When Co₂FeAl(110)/Mg₂GeO₄(110) is calculated with r2SCAN+rVV10 with HSE06 band edges (remark: this method failed a lab check: a barrier's change between two metals on one substrate), the Φ_Bn is 1.85 eV and the Φ_Bp is 3.40 eV.